Computed values

HfWTi3C5 (space group R3m) (at 2 GPa) was studied in MS0, where its calculated electronic band gap equals 0.00 eV.
As₂GaIn₃P₂ (space group Cmm2, orthorhombic) was studied in hybrid DFT (HSE06), where its calculated electronic band gap equals 1.00 eV.
CuBi2S3F (space group P21/m) (+2% uniaxial strain along [010], other dimensions held) was studied in DFT (LDA) (remark: doubtful: the gap is so narrow that the bands may be crossed or inverted), where its calculated electronic band gap equals 0.02 eV.
Within AM05, F₂NbO₈Sn₂V (space group Cm, monoclinic) is found to have a calculated electronic band gap of 3.19 eV.
Within HSEsol, C6H12O2 (space group P-1) is found to have a calculated electronic band gap of 7.13 eV.
N₂NbO₄Sr₂Ta (space group P4bm, tetragonal) was studied in DFT (PBEsol), where its calculated electronic band gap equals 0.97 eV.
Experiment gives unstrained BW (β, orthorhombic Bf CrB-type, Cmcm) a band gap of 0 eV (metallic, no gap). Within AM05, BW (space group I4₁/amd, tetragonal) (using the MnB cell parameters) is found to have a calculated electronic band gap of 0.00 eV.
Within DFT (r2SCAN), AgIn₃Ni₈ (space group R3m, rhombohedral) is found to have a calculated electronic band gap of 0.00 eV.
Within hybrid DFT (HSE06), AlGaLi₂Se₄ (space group I4̄, tetragonal) is found to have a calculated electronic band gap of 3.62 eV.
Within hybrid DFT (HSE06), HgS₃TeZn₃ (space group R3m, rhombohedral) ((0001) plane strained biaxially by +0.8%) is found to have a calculated electronic band gap of 0.00 eV.
C₁₂H₁₂Br₂Cl₂CuN₂ (space group P1̄, triclinic) ((001) plane strained biaxially by -1.5%) was studied in N12-SX, where its calculated electronic band gap equals 2.97 eV.
Within BEEF-vdW, LuScSi (space group I4/mmm, tetragonal) is found to have a calculated electronic band gap of 0.00 eV.
Within DFT (LDA), D022 Al₃V (space group I4/mmm, tetragonal) (+2% biaxial strain parallel to (110), zero out-of-plane strain) is found to have a calculated electronic band gap of 0.00 eV.
Hf₄Se₅Te₃ (space group Pm, monoclinic) (using the Pt₄Te₃Se₅ cell parameters) was studied in hybrid DFT (HSE06), where its calculated electronic band gap equals 0.00 eV.
Within DFT (r2SCAN), Sn5SSe3Te (space group R3m) is found to have a calculated electronic band gap of 0.27 eV.
Within hybrid DFT (HSE06), La₂MgO₆Zr (space group R3̄, rhombohedral) ((0001) plane strained biaxially by +0.5%) is found to have a calculated electronic band gap of 6.06 eV.
Within GLLB-SC, Ga₂S₂Te (space group I4₁md, tetragonal) ((110) plane strained biaxially by -2%) is found to have a calculated electronic band gap of 3.43 eV.
Within DFT (PBEsol), Hf3Fe4Ga (space group R-3m) is found to have a calculated electronic band gap of 0.00 eV.
Within DFT (r2SCAN), C₆N₄ (space group P2₁/c, monoclinic) is found to have a calculated electronic band gap of 2.29 eV.
GeMg₂O₆Si (space group Cc, monoclinic) was studied in PBE0@PBE, where its calculated electronic band gap equals 6.12 eV.
NNbNiO (space group P4/nmm, tetragonal) was studied in hybrid DFT (HSE06), where its calculated electronic band gap equals 0.00 eV.
Experimentally, unstrained HgS (α (cinnabar), P3121) has a band gap of 2.03 eV (298 K, direct). Within r²SCAN+D3(BJ), cinnabar (HgS) (space group P3₂21, trigonal) ((112̄0) plane strained biaxially by -0.75%) (remark: doubtful: two programs disagree under rev-vdW-DF2) is found to have a calculated electronic band gap of 1.65 eV.
Mg₄Pt₂SrY (space group Amm2, orthorhombic) (ε_[100] = -2%, uniaxial) was studied in HSE03, where its calculated electronic band gap equals 0.00 eV.
Within r²SCAN+SOC, CaLaSe2 (space group P4/mmm) (+1.5% biaxial strain in the (001) plane) is found to have a calculated electronic band gap of 0.00 eV.